{"compound": "Ba3Ga4O9", "space_group": "P-1", "method": "r2SCAN shifted to the HSE06 gap", "index of refraction at 589 nm for light polarized 28° from the c-axis": 1.78, "refractive index for 589 nm light polarised at an angle of 38° to the b-axis": 1.79, "refractive index at 589 nm for light polarized at 41° to a": 1.80}